First-principles data

[transition-state theory on optB88-vdW//r²SCAN+rVV10 (no better than guessing on published processes)] pristine Ru(0001) compared to a-SiO₂ with a surface OH density of 4.1 per nm², initial uptake of tricarbonyl(trimethylenemethane)ruthenium after the inhibitor (dimethylamino)trimethylsilane (100 Pa; a layer with a one-molecule gap in each cell wherever it stays), 10 Pa precursor partial pressure (remark: r2SCAN+rVV10 missed its lab check on sticking probabilities; first steps on ideal surfaces, not a film's selectivity; one patch of a glass that a learned potential made; the reference surface relaxed to a lower form; the slab has a lower form; this approach missed its lab check on selectivity; uptake on Ru(0001) may be too high; uptake on SiO2 is rough): lg of the substrate-to-substrate uptake rate ratio, Ru(0001) divided by SiO₂, T = 150 °C = 15.8